orthorhombic Cu4ThY2 in Imm2, No. 44 by r²SCAN -> density ρ 7.63 g/cc, E_compound − E_competing phases 25 meV/atom, E_coh per atom 4.44 eV atom⁻¹, total density of states (TDOS) at EF 0.70 per eV per atom
trigonal Ce2CsN3 in P-3m1, No. 164 by r²SCAN+rVV10 -> density ρ 6.69 g/cc, E_compound − E_competing phases 8 meV/atom, E_coh per atom 5.26 eV atom⁻¹
trigonal ZnMg2As2 in P3m1, No. 156 by r²SCAN -> density ρ 4.37 g/cc
epsilon-Cu3Sb in Pmmn by r²SCAN -> density ρ 8.84 g/cc, E_compound − E_competing phases 102 meV/atom, E_coh per atom 3.45 eV atom⁻¹, total density of states (TDOS) at EF 0.28 per eV per atom
rhombohedral GdRbO2 in R-3m, No. 166 by r²SCAN -> density ρ 6.44 g/cc, E_compound − E_competing phases -113 meV/atom, E_coh per atom 5.48 eV atom⁻¹
FeGe2 in I4/mcm by PBE -> density ρ 7.72 g/cc, E_compound − E_competing phases 28 meV/atom, E_coh per atom 4.19 eV atom⁻¹, total density of states (TDOS) at EF 0.30 per eV per atom; vs expt.: density 7.7 g/cm³ (tetragonal)
B2 BePd by PBE -> density ρ 8.47 g/cc, E_compound − E_competing phases -139 meV/atom, E_coh per atom 4.30 eV atom⁻¹, total density of states (TDOS) at EF 0.44 per eV per atom; vs expt.: density 8.54 g/cm³ (X-ray density)
tetragonal NiCaN in P42/mmc, No. 131 by r²SCAN+rVV10 -> density ρ 4.32 g/cc, E_coh per atom 4.76 eV atom⁻¹